Simulation summary

Compound; Space group; Method; Superconducting transition temperature from anisotropic Eliashberg theory [K]
B2LiNb2; P4/mbm; anisotropic Eliashberg theory in PBEsol; 3.1
Ti6AuIn; Pm-3; anisotropic Eliashberg theory in PBEsol; 1.8
Ir2MgSc; Fm-3m; anisotropic Eliashberg theory in PBEsol; 0.0
PPt5Y; P4/mmm; anisotropic Eliashberg theory in PBEsol; 0.0